Computed values

delta-Ni<sub>2</sub>Si by PW91 → DOS within ~0.4 eV of E<sub>F</sub> 0.411 states/eV per atom
In2PAs (R3m), (11-20) surface, 6.4 Å film by PBE+D3(BJ) → electron affinity (EA) 4.3 eV
trigonal Ga<sub>2</sub>AlN<sub>3</sub>(11-20) (P3m1, #156), 6.3 Å slab by LDA → electron affinity (EA) 4.2 eV
orthorhombic TiIrSi<sub>2</sub>(100) (Pmn2<sub>1</sub>, #31), 7.9 Å slab by PBE → DOS within ~0.2 eV of E<sub>F</sub> 0.589 states/eV per atom
tetragonal HfTi<sub>4</sub>N<sub>5</sub>(001) (I4/m, #87), 8.7 Å slab by r2SCAN (remark: doubtful: it includes the strain energy of another functional's geometry) → surface formation energy 1.6 J/m²
tetragonal Si<sub>2</sub>GeC (P-4m2, #115), neutral C<sub>Si</sub> defect, vs. pure elements, 32 atoms/cell by PBEsol → formation enthalpy 2.5 eV
trigonal Zn<sub>6</sub>SSe<sub>5</sub> (P3m1, #156), neutral Zn<sub>i</sub> defect, supercell size: 48 atoms by LDA → largest single-site spin moment (m<sub>max</sub>) 0.012 Bohr magnetons
cubic MnS (Fm-3m, #225), Cr<sub>Mn</sub> defect, site fraction 1/16 by SevenNet-l3i5 (machine-learned potential) (remark: not the ground state) → substitution energy E<sub>sub</sub> 0.0 eV
CdSbO<sub>3</sub>, atomically thin sheet by PBEsol → E<sub>vac</sub> − E<sub>VBM</sub> 6.2 eV
monoclinic TiSiN<sub>2</sub>O (Cm, #8) by MACE-MPA-0 (machine-learned potential) → K<sub>0</sub> 97 GPa
TiSn3S4TeSe3 (Cm) by r2SCAN → DOS within ~0.4 eV of E<sub>F</sub> 0.198 states/eV per atom, ΔE<sub>mix</sub> vs. C2/m TiSn<sub>3</sub>S<sub>4</sub>Te<sub>4</sub> and C2/m TiSn<sub>3</sub>S<sub>4</sub>Se<sub>4</sub> 2.893 meV/atom
SnSiO4 (P21), N substituting for O (site 1 of 4), 1 in 16 by r2SCAN → M<sub>tot</sub> per cell 1 Bohr magnetons, largest single-site spin moment (m<sub>max</sub>) 0.619 Bohr magnetons